Simulation summary

According to rev-vdW-DF2, Sn2Ge2SSe2Te in Pm, no. 6 (2 + 2 superlattice) has a hole mass (harmonic mean over directions) of 0.333 m_e.

According to r²SCAN, Li6O2BrCl in P4/mmm, no. 123 (1 + 1 superlattice) (remark: doubtful) has a hole mass (harmonic mean over directions) of 1.163 m_e.

At the GGA-PBEsol level, CsKAl2F8 in P-4m2, no. 115 (2 + 2 superlattice) shows a hole mass (harmonic mean over directions) of 5.132 m_e.

According to PBEsol+D3(BJ), InGa2AlAs2P2 in Pm, no. 6 (3 + 3 superlattice) has a hole mass (harmonic mean over directions) of 0.179 m_e.

According to GGA-PBEsol, HgMgSe2 in P63mc (remark: doubtful: the gap is so narrow that the bands may be inverted) has a hole mass (harmonic mean over directions) of 0.095 m_e.

According to GGA-PBE, K4Cl2IBr in P2/m, no. 10 (3 + 3 superlattice) has a hole mass (harmonic mean over directions) of 2.541 m_e.

According to MS2, Na2Sb2S3Te in Cm (remark: doubtful) has a hole mass (harmonic mean over directions) of 0.676 m_e.

At the GGA-PBE level, wurtzite MgO shows a hole mass (harmonic mean over directions) of 1.010 m_e.

At the GGA-PBE level, ordered Ba0.5Sr0.5Cl2 in P4/mmm, no. 123 (1 + 1 superlattice) (remark: doubtful) shows a hole mass (harmonic mean over directions) of 1.179 m_e.

According to PBEsol+D3(BJ), ordered Al0.5Ga0.5P in P-4m2, no. 115 (2 + 2 superlattice) has a hole mass (harmonic mean over directions) of 0.277 m_e.

At the GGA-PBE level, ordered Cs0.5Rb0.5Br in P4/mmm, no. 123 (1 + 1 superlattice) (remark: doubtful) shows a hole mass (harmonic mean over directions) of 1.365 m_e.

At the GGA-PBEsol level, MgZnSe2 in Pmc21 (3 + 3 superlattice) shows a hole mass (harmonic mean over directions) of 0.381 m_e.

According to PBEsol+D3(BJ), NaAgSe in P4/nmm, no. 129 (1 + 1 superlattice) (remark: doubtful: the gap is so narrow that the bands may be inverted) has a hole mass (harmonic mean over directions) of 0.142 m_e.

According to GGA-PBEsol, PdPtAs4 in C2, no. 5 (2 + 2 superlattice) has a hole mass (harmonic mean over directions) of 0.746 m_e, a shear modulus (Hill average) of 47.81 GPa, a Young's modulus (Hill average) of 123.1 GPa, a Poisson's ratio (Hill average) of 0.287, a longitudinal speed of sound in a polycrystal of 4.330 km/s and a transverse speed of sound in a polycrystal of 2.365 km/s.

According to LDA, MgSn2I3Br3 in P31m, no. 157 (1 + 1 superlattice) has a hole mass (harmonic mean over directions) of 0.458 m_e.

According to PBE+D3, ordered AlAs0.5P0.5 in P-4m2, no. 115 has a hole mass (harmonic mean over directions) of 0.290 m_e.